Simulation summary

With LAK on r2SCAN geometries, we obtain for an O atom (bonded to 1 In and 2 Ga; 2.65 Å from the defect) at an O vacancy (charge 0; the missing O was bonded to 3 In; nearest metals In at 1.9 Å, In at 2.1 Å, In at 2.4 Å, Ga at 3.3 Å and Ga at 3.6 Å) in amorphous InGaZnO4 with a low mass density of 4.75 g cm⁻³ (remark: such values missed their lab check; a learned potential made the glass) a quadrupole coupling C_Q of ¹⁷O of 4.94 MHz.